One H atom captured by the Ta monovacancy in tantalum disilicide (space group P6$_{2}$22) was studied in r2SCAN+rVV10 on rescaled r2SCAN geometries (remark: not checked against measurements), where its log10 of the vacancy-to-host-atom ratio at which half of the hydrogen is trapped at 100 °C equals -8.8, its log10 of the vacancy-to-host-atom ratio at which half of the hydrogen is trapped at 400 °C equals -5.3 and its log10 of the vacancy-to-host-atom ratio at which half of the hydrogen is trapped at 800 °C equals -3.6.